Computed values

Calculations on a Ni substitutional on Co in Co1 Cu1 La1 Si2 in I-4m2 (1 out of 5) with DFT-PBEsol yield a substitution energy E_sub of -0.45 eV. Calculations on a neutral Al antisite on the Ga site in Al1 Ga1 O6 Sc2 in R3 (40 atoms per supercell, pure elements as reference) with DFT-PBEsol yield a formation enthalpy of -2.84 eV. With DFT-PBEsol, we obtain for Na2CdSnSe4 in C2/m a minimum interatomic distance of 2.675 Å. Calculations on HfZr2TiS4O4 in C2 with DFT-PBE (remark: doubtful: it includes the strain energy of another functional's geometry) yield a ΔE_f of -2.15 eV per atom.